Simulation summary

## Rb3Bi in P63/mmc, (0001) surface, 11.6 Å thick layer
PBE results
IP: 2.18 eV